DFT results

At the rev-vdW-DF2 level, TiNb2MoCo8 (P-4m2) shows a theoretical band gap E<sub>g</sub> of 0.00 eV.
According to DFT-PBE, Sr<sub>2</sub>ZrHfO<sub>6</sub> (P4/mmm) (on the lattice of Ba2ZrHfO6) has a theoretical band gap E<sub>g</sub> of 3.40 eV.
According to HSE06@PBE, trigonal InGaAl2N4 (P3m1) has a theoretical band gap E<sub>g</sub> of 2.07 eV.
According to TPSS, Co<sub>4</sub>SiGe<sub>3</sub> (R3) (+1% biaxial strain in the (0001) plane) has a theoretical band gap E<sub>g</sub> of 0.00 eV.